Computed values

With harmonic transition-state theory on optB88-vdW//rev-vdW-DF2, we obtain for CH$_3$CH(CH$_3$)OH* dissociation to CH$_3$C(CH$_3$)OH* and H* on the Ru(0001) surface at a Cp precoverage of 1.9 nm⁻² (A = 1.59 nm²) (remark: the same calculation in rev-vdW-DF2 missed its lab check on clean surfaces' barriers; may be too fast, as any rise to the separated fragments isn't counted) a log10 of the forward rate coefficient in s⁻¹ at 200 °C of 2.6, a log10 of the forward rate coefficient in s⁻¹ at 300 °C of 4.3 and a log10 of the forward rate coefficient in s⁻¹ at 400 °C of 5.5.
Calculations on the reaction Rh(hfac)(CO)2* → Rh(hfac)(CO)* + CO* on Rh(111) precovered with 7.6 O per nm² (1.57 nm² cell, hfac: hexafluoroacetylacetonate) with harmonic transition-state theory on rev-vdW-DF2 (remark: this method missed its lab check on clean surfaces' barriers; the layer rearranges into a higher form than its reference, and a lower one may exist; the layer has a lower arrangement that the search missed; the search may have missed a lower arrangement of the layer; may be too fast, as any rise to the separated fragments isn't counted) yield a log10 of the forward rate coefficient in s⁻¹ at 200 °C of 7.8, a log10 of the forward rate coefficient in s⁻¹ at 300 °C of 8.7 and a log10 of the forward rate coefficient in s⁻¹ at 400 °C of 9.4.
With harmonic transition-state theory on r²SCAN+rVV10//rev-vdW-DF2, we obtain for *CH$_2$CC(O)O → *CHCC(O)O + *H over Ir(100) (remark: the same calculation in rev-vdW-DF2 missed its lab check on barriers) a log10 of the forward rate coefficient in s⁻¹ at 200 °C of 10.0, a log10 of the forward rate coefficient in s⁻¹ at 300 °C of 10.5, a log10 of the forward rate coefficient in s⁻¹ at 400 °C of 10.9 and a log10 of the reverse rate constant in s⁻¹ at 300 °C, per site at unit coverages of 7.4.
Calculations on the reaction MoCp(CO)2(NO)* → Mo(cyclo[CCHCHCHCH])(CO)2(NO)* + H* on Mo(110) precovered with 9.1 NH per nm² (A = 1.75 nm²) with harmonic transition-state theory on optB88-vdW//rev-vdW-DF2 (remark: the same calculation in rev-vdW-DF2 missed its lab check on clean surfaces' barriers; the layer has a lower arrangement that the search missed; the barrier may be too high, as the path starts above the reactants' lowest state; may be too fast, as any rise to the separated fragments isn't counted) yield a log10 of the forward rate coefficient in s⁻¹ at 200 °C of -8.7, a log10 of the forward rate coefficient in s⁻¹ at 300 °C of -4.8, a log10 of the forward rate coefficient in s⁻¹ at 400 °C of -2.1 and a log10 of the reactive sticking coefficient at 300 °C, neglecting site blocking by the layer of 0.0.
Calculations on the reaction Al(CH3CH(CH2)CH3)I* → Al(CH3CH(CH2)CH3)* + I* on Al-terminated D023-ZrAl3(110) with harmonic transition-state theory on optB88-vdW//rev-vdW-DF2 (remark: the same calculation in rev-vdW-DF2 missed its lab check on barriers) yield a log10 of the forward rate coefficient in s⁻¹ at 200 °C of 12.0, a log10 of the forward rate coefficient in s⁻¹ at 300 °C of 12.1, a log10 of the forward rate coefficient in s⁻¹ at 400 °C of 12.1 and a log10 of the reverse rate constant in s⁻¹ at 300 °C, per site at unit coverages of 11.9.
Calculations on the reaction Cu(hfac)(cod)* → Cu(CF3C(O)CC(CF3)O)(cod)* + H* on Al-terminated θ-CuAl2(001) precovered with 21.9 Cu per nm² (1.83 nm² cell, cod: 1,5-cyclooctadiene, hfac: hexafluoroacetylacetonate) with harmonic transition-state theory on rev-vdW-DF2 (remark: this method missed its lab check on clean surfaces' barriers; the surface itself rearranges; the layer rearranges into a lower form than its reference; an adsorbed state may be short-lived; it may split as it lands; the barrier may be far too high, as the path may not begin at the reactant's lowest pose; counts from the reactant's rearranged layer; the top may be too high, as its layer is in a higher form than the reactant's; the layer is metastable; may be too fast, as any rise to the separated fragments isn't counted) yield a log10 of the forward rate coefficient in s⁻¹ at 200 °C of -1.4, a log10 of the forward rate coefficient in s⁻¹ at 300 °C of 0.9 and a log10 of the forward rate coefficient in s⁻¹ at 400 °C of 2.6.